First-principles data

According to DFT-PBEsol, a (010) slab of CrCo₅ (Amm2, No. 38) (4.9 Å thick film) has an average distance from each atom to its closest neighbor of 2.306 Å, a separation of the film's two opposite outermost atomic planes of 3.514 Å and a smallest interatomic separation of 2.134 Å.
According to DFT-r2SCAN, a (10-10) slab of Sc₂Pd₃Al (P-3m1, No. 164) (11.7 Å thick film) has an average distance from each atom to its closest neighbor of 2.659 Å, a separation of the film's two opposite outermost atomic planes of 10.47 Å and a smallest interatomic separation of 2.571 Å.
According to DFT-r2SCAN, the (110) surface of ScHfZnIn (P4mm) (4.5 Å film) has an average distance from each atom to its closest neighbor of 2.820 Å, a separation of the film's two opposite outermost atomic planes of 2.501 Å and a smallest interatomic separation of 2.702 Å.
At the DFT-HSE06 level, the (10-10) surface of Cd3SSeTe (P63mc) (7.5 Å film) shows an average distance from each atom to its closest neighbor of 2.586 Å, a separation of the film's two opposite outermost atomic planes of 5.799 Å and a smallest interatomic separation of 2.430 Å.
According to DFT-HSE06, the (010) surface of NaPSe3 (C2/m) (7.7 Å film) has an average distance from each atom to its closest neighbor of 2.318 Å, a separation of the film's two opposite outermost atomic planes of 7.343 Å and a smallest interatomic separation of 2.111 Å.
At the r2SCAN+D3(BJ) level, a two-dimensional (2D) nanosheet of Hf₂Sn₃S₉Se (Cm, No. 8) (1 monolayer) shows an average distance from each atom to its closest neighbor of 2.556 Å, a thickness d from the bottommost to the topmost atom of 3.241 Å, an a of 3.658 Å and a b lattice parameter of 31.72 Å.
According to DFT-PBEsol, a (0001) slab of Mn₂Fe₂Co (R-3m, No. 166) (9.9 Å thick film) has an average distance from each atom to its closest neighbor of 2.344 Å, a separation of the film's two opposite outermost atomic planes of 7.746 Å and a smallest interatomic separation of 2.325 Å.
According to DFT-HSE06, a (11-20) slab of K₄BeP₂ (R-3m, No. 166) (13.8 Å thick film) has an average distance from each atom to its closest neighbor of 2.680 Å, a separation of the film's two opposite outermost atomic planes of 11.29 Å and a smallest interatomic separation of 1.985 Å.